DFT results

| crystal | system | functional | remark | ⁷¹Ga quadrupole coupling constant (C_Q) [MHz] |
|---|---|---|---|---|
| amorphous phase of In-Ga-Zn-O with 2:3:1 cation stoichiometry | Ga atom (bonded to 4 O; 2.63 Å from the defect) at interstitial H (charge -1; as a hydroxyl; nearest metals Zn at 2.5 Å, Ga at 2.6 Å, In at 2.8 Å, In at 2.9 Å and In at 3.0 Å) | HSE06 on r²SCAN geometries | such values missed their lab check; a learned potential made the glass; metals trap two of the electrons, and in HSE06 such forms are almost never as stable as charge +1; includes a lasting rearrangement of the glass; the sign means little, as η is near 1 | -20.9 |